rev-vdW-DF2 predicts that WO$_{2}$I$_{2}$* dissociation to WOI$_{2}$* + O* at the (110) surface of tungsten has a tungsten-oxygen distance in the activated complex (bond being broken) of 2.48 Å, an imaginary frequency of the transition state (magnitude, rigid slab) of 54 cm^-1, a net charge on the adsorbate at the saddle point (Bader partitioning) of -1.95 e and a ZPE correction to the forward barrier of -0.04 eV.
rev-vdW-DF2 gives W(OH)Cl$_{4}$(ads) → WCl$_{4}$(ads) + OH(ads) on Si-terminated t-WSi$_{2}$(112) (remark: the surface itself rearranges; a reactant or product has no intact minimum) a tungsten-oxygen distance in the activated complex (bond being broken) of 3.16 Å, an imaginary frequency of the transition state (magnitude, rigid slab) of 236 cm^-1, a net charge on the adsorbate at the saddle point (Bader partitioning) of -1.74 e and a ZPE correction to the forward barrier of -0.03 eV.